DFT results

| crystal | space group | system | functional | remark | overall reaction energy per atom removed [eV] |
|---|---|---|---|---|---|
| CdF<sub>2</sub> (bulk) | Fm-3m | etch reaction CdF2(s) + HI(g) → CdFI(g) + HF(g) | HSE06-D3(BJ)//r2SCAN+rVV10 | only r2SCAN+rVV10 has a lab check's verdict | 1.54 |
| fivefold-coordinated site on ScF<sub>3</sub>(100) | - | reaction Sc* + 3 F* + 3 Hacnac(g) → Sc vacancy + Sc(acnac)3(g) + 3 HF(g) (acnac = 4-iminopent-2-en-2-olate) at a top Sc atom (originally bonded to 5 F), 1.62 nm² cell | r2SCAN+rVV10 | this method missed its lab check on which materials etch; includes a rearrangement of the surface; the vacancy's form may be peculiar to r2SCAN+rVV10 | 5.07 |
| HfF<sub>4</sub> (bulk) | C2/c | etch reaction HfF4(s) + 3 NH3(g) → HfF(NH2)3(g) + 3 HF(g) | ωB97M-V//r2SCAN+rVV10 | only r2SCAN+rVV10 has a lab check's verdict | 6.30 |
| α-AlF<sub>3</sub>(01-12), six-coordinated site | - | reaction Al* + 3 F* + 2 SiCl4(g) → Al vacancy + AlFCl2(g) + 2 SiFCl3(g) at a top Al atom (originally bonded to 6 F), 1.92 nm² cell | RPBE//r2SCAN+rVV10 | r2SCAN+rVV10 missed its lab check on which materials etch | 2.80 |
| bare rutile-phase SnO<sub>2</sub>(110) slab | - | reaction Sn* + 4 iPrOH(g) → Sn vacancy holding 4 H + Sn(OiPr)4(g) at a top Sn atom (originally bonded to 5 O), 1.29 nm² cell | ωB97M-V//r2SCAN+rVV10 | r2SCAN+rVV10 missed its lab check on which materials etch; sensitive to the slab's thickness | -0.63 |
| bulk Al2O3 | R-3c | etch reaction 1/2 Al2O3(s) + 3 HCl(g) + PEt3(g) → AlCl3(PEt3)(g) + 1.5 H2O(g) | rev-vdW-DF2//r2SCAN+rVV10 | only r2SCAN+rVV10 has a lab check's verdict | -0.26 |
| LaF3(0001) | - | reaction La* + 3 F* + CF3COOH(g) → La vacancy + LaF2(CF3COO)(g) + HF(g) at a top La atom (originally bonded to 9 F), 1.33 nm² cell | rev-vdW-DF2//r2SCAN+rVV10 | r2SCAN+rVV10 missed its lab check on which materials etch | 5.12 |
| fluorinated (-111) facet of m-HfO<sub>2</sub> carrying 18.3 F per square nanometre | - | reaction Hf* + 4 F* + 4 HCOOH(g) → Hf vacancy + Hf(HCOO)4(g) + 4 HF(g) at a top Hf atom (originally bonded to 6 F; already out on the surface, 6.3 Å from its lattice site), in a rebuilt form of the surface, 1.31 nm² cell | RPBE//r2SCAN+rVV10 | r2SCAN+rVV10 missed its lab check on which materials etch; the last uptake includes an O atom's return to its site; the surface has many rebuilt forms, and lower ones may exist; the surface is metastable, as it has a lower form | 2.61 |
| bulk CrF3 | R-3c | etch reaction CrF3(s) + HCl(g) → CrF2Cl(g) + HF(g) | RPBE//r2SCAN+rVV10 | only r2SCAN+rVV10 has a lab check's verdict | 1.45 |
| Y<sub>2</sub>O<sub>3</sub>(111) (bixbyite, Ia-3, fluorinated surface, 3.1 F/nm²) | - | reaction Y* + 3 F* + HI(g) → Y vacancy + YF2I(g) + HF(g) at a top Y atom (originally bonded to 3 O and 3 F), 1.94 nm² cell | ωB97M-V//r2SCAN+rVV10 | r2SCAN+rVV10 missed its lab check on which materials etch | 9.02 |
| NiF2(110) | - | reaction Ni* + 2 F* + H2(g) → Ni vacancy + NiHF(g) + HF(g) at a top Ni atom (originally bonded to 5 F), 1.20 nm² cell | ωB97M-V//r2SCAN+rVV10 | r2SCAN+rVV10 missed its lab check on which materials etch; a structure isn't fully relaxed | 6.46 |
| β-PbF<sub>2</sub>(111) slab | - | reaction Pb* + 2 F* + 2 Ga(NMe2)3(g) → Pb vacancy + Pb(NMe2)2(g) + 2 GaF(NMe2)2(g) at a top Pb atom (originally bonded to 7 F), 1.35 nm² cell | HSE06-D3(BJ)//r2SCAN+rVV10 | r2SCAN+rVV10 missed its lab check on which materials etch; may include a rearrangement of the surface; the vacancy's form may be peculiar to r2SCAN+rVV10 | 3.47 |
| Ni(111) with a single adatom | - | reaction Ni* + 2 CO(g) → Ni(CO)2(g) at the added Ni atom (originally bonded to 3 Ni), 1.30 nm² cell | r2SCAN+rVV10 | not checked against measurements | -0.96 |
| Ga<sub>2</sub>O<sub>3</sub> (bulk) | C2/m | etch reaction 1/2 Ga2O3(s) + 3 HCl(g) + 2 N2H4(g) → GaCl3(N2H4)2(g) + 1.5 H2O(g) | HSE06-D3(BJ)//r2SCAN+rVV10 | only r2SCAN+rVV10 has a lab check's verdict | -2.44 |
| In<sub>2</sub>O<sub>3</sub>(111) (bixbyite, Ia-3, fluorinated surface, 3.4 F/nm²) | - | reaction In* + 3 F* + 2 Hdmae(g) → In vacancy + InF(dmae)2(g) + 2 HF(g) (dmae = 2-dimethylaminoethoxide) at a top In atom (originally bonded to 3 O and 3 F), 1.78 nm² cell | rev-vdW-DF2//r2SCAN+rVV10 | r2SCAN+rVV10 missed its lab check on which materials etch | 4.36 |
| AgCl(100) facet | - | reaction Ag* + Cl* + HBr(g) → Ag vacancy + AgBr(g) + HCl(g) at a top Ag atom (originally bonded to 4 Cl), 1.81 nm² cell | HSE06-D3(BJ)//r2SCAN+rVV10 | r2SCAN+rVV10 missed its lab check on which materials etch; the whole slab distorted, so it may not be the real surface | 2.57 |
| fluorinated anatase TiO<sub>2</sub>(101) (10.3 F nm⁻²) | - | reaction Ti* + 4 F* + 3 H(Me2amd)(g) → Ti vacancy + TiF(Me2amd)3(g) + 3 HF(g) (Me2amd = N,N'-dimethylacetamidinate) at a top Ti atom (originally bonded to 4 O and 2 F), 1.16 nm² cell | r2SCAN+rVV10 | this method missed its lab check on which materials etch | 5.41 |
| non-crystalline ZrF<sub>4</sub> | - | reaction Zr* + 4 F* + SiI4(g) → Zr vacancy + ZrF3I(g) + SiFI3(g) at a top Zr atom (originally bonded to 6 F), 1.39 nm² cell | RPBE//r2SCAN+rVV10 | r2SCAN+rVV10 missed its lab check on which materials etch; one site of one small amorphous model | 1.21 |
| fivefold-coordinated site on FeF<sub>3</sub>(01-12) | - | reaction Fe* + 3 F* + 2 SiCl4(g) → Fe vacancy + FeFCl2(g) + 2 SiFCl3(g) at a top Fe atom (originally bonded to 5 F), 1.33 nm² cell | ωB97M-V//r2SCAN+rVV10 | r2SCAN+rVV10 missed its lab check on which materials etch | 3.31 |
| CuCl<sub>2</sub>(001) facet | - | reaction Cu* + 2 Cl* + 2 H(Me2amd)(g) → Cu vacancy + Cu(Me2amd)2(g) + 2 HCl(g) (Me2amd = N,N'-dimethylacetamidinate) at a top Cu atom (originally bonded to 4 Cl), 1.67 nm² cell | HSE06-D3(BJ)//r2SCAN+rVV10 | r2SCAN+rVV10 missed its lab check on which materials etch; a lower magnetic state may exist; its electronic state is in doubt | 4.24 |
| PdCl<sub>2</sub> (bulk) | Pnnm | etch reaction PdCl2(s) + 2 PEt3(g) → PdCl2(PEt3)2(g) | HSE06-D3(BJ)//r2SCAN+rVV10 | only r2SCAN+rVV10 has a lab check's verdict | -2.32 |
| ZnF<sub>2</sub>(110) facet | - | reaction Zn* + 2 F* + CH3COOH(g) → Zn vacancy + ZnF(CH3COO)(g) + HF(g) at a top Zn atom (originally bonded to 5 F), 1.65 nm² cell | HSE06-D3(BJ)//r2SCAN+rVV10 | r2SCAN+rVV10 missed its lab check on which materials etch | 3.37 |
| LaCl<sub>3</sub> (bulk) | P63/m | etch reaction LaCl3(s) + SMe2(g) → LaCl3(SMe2)(g) | RPBE//r2SCAN+rVV10 | only r2SCAN+rVV10 has a lab check's verdict | 0.81 |
| BaF<sub>2</sub> (bulk) | Fm-3m | etch reaction BaF2(s) + HNMe2(g) → BaF(NMe2)(g) + HF(g) | HSE06-D3(BJ)//r2SCAN+rVV10 | only r2SCAN+rVV10 has a lab check's verdict | 5.66 |
| YF<sub>3</sub>(010) facet | - | reaction Y* + 3 F* + 3 HBr(g) → Y vacancy + YBr3(g) + 3 HF(g) at a top Y atom (originally bonded to 8 F), 1.66 nm² cell | ωB97M-V//r2SCAN+rVV10 | r2SCAN+rVV10 missed its lab check on which materials etch | 6.65 |
| amorphous SiO<sub>2</sub> with 1.4 free OH groups per square nanometre | - | reaction Si* + 4 HCOOH(g) → Si vacancy holding 4 H + Si(HCOO)4(g) at a top Si atom (originally bonded to 4 O), 1.45 nm² cell | ωB97M-V//r2SCAN+rVV10 | r2SCAN+rVV10 missed its lab check on which materials etch; a state may be metastable; another Si also takes a fifth neighbour, which the equation doesn't show; one patch of a glass that a learned potential made; the site is in a strained three-membered ring; the surface is metastable, as it has a lower form | -1.54 |
| CaF<sub>2</sub> (bulk) | Fm-3m | etch reaction CaF2(s) + 2 CO(g) → CaF2(CO)2(g) | r2SCAN+rVV10 | - | 3.84 |
| LiF(100) facet | - | reaction Li* + F* + DME(g) → Li vacancy + LiF(DME)(g) (DME = 1,2-dimethoxyethane) at a top Li atom (originally bonded to 5 F), 1.18 nm² cell | r2SCAN+rVV10 | not checked against measurements | 2.93 |
| SnF<sub>4</sub>(001) facet | - | reaction Sn* + 4 F* + 3 Zn(C2H5)2(g) → Sn vacancy + SnF(C2H5)3(g) + 3 ZnF(C2H5)(g) at a top Sn atom (originally bonded to 6 F), 1.65 nm² cell | r2SCAN+rVV10 | this method missed its lab check on which materials etch | 2.84 |
| (01-12) surface of GaF<sub>3</sub> with one extra GaF<sub>3</sub> unit | - | reaction Ga* + 3 F* + 2 NH3(g) → GaF3(NH3)2(g) at the added Ga atom (originally bonded to 6 F), 2.01 nm² cell | ωB97M-V//r2SCAN+rVV10 | not checked against measurements | 0.19 |
| MnCl2(10-14) | - | reaction Mn* + 2 Cl* + 2 CH3COOH(g) → Mn vacancy + Mn(CH3COO)2(g) + 2 HCl(g) at a top Mn atom (originally bonded to 5 Cl), 1.58 nm² cell | HSE06-D3(BJ)//r2SCAN+rVV10 | r2SCAN+rVV10 missed its lab check on which materials etch | 3.41 |
| SrF<sub>2</sub> (bulk) | Fm-3m | etch reaction SrF2(s) + 2 HBr(g) → SrBr2(g) + 2 HF(g) | r2SCAN+rVV10 | - | 3.82 |